orthorhombic CdZnHg2STe3 (Amm2) | r²SCAN | computed band-gap energy 0.23 eV